{"formula": "gaseous PH(NEtMe)2", "case": "name: bis(ethylmethylamino)phosphine", "xc": "ωB97X-D3(BJ)", "q_Hirshfeld(P) [e]": 0.14, "net Hirshfeld charge on the single-atom hydrogen ligand of the central phosphorus [e]": -0.02, "Hirshfeld charge on each ethylmethylamido ligand [e]": -0.07}